First-principles data

1. KMnP (P4/nmm), (100) surface, 9.5 Å film: PBE (remark: not the ground state) electron work function 2.86 eV
2. AgCuAl (I4mm), (100) surface, 7.9 Å film: PBE electron work function 4.10 eV
3. TiPtSe2Te2 (Pm), sheet, 1 layer: LDA (remark: doubtful) electron work function 5.11 eV
4. CuAl (R-3m), (11-20) facet, 9.7 Å film: PBE electron work function 4.29 eV
5. monoclinic NiP$_{2}$ (C2/c), (001) facet, 12.1 Å film: PBEsol electron work function 5.10 eV
6. TiMoN2 (P-3m1), (10-10) surface, 7.4 Å film: LDA electron work function 4.68 eV
7. AlSc$_{3}$ (P6$_{3}$/mmc), (0001) facet, 9.9 Å film: PBEsol electron work function 3.79 eV
8. SrPd2BiP (I4mm), (110) surface, 4.4 Å film: r2SCAN electron work function 3.72 eV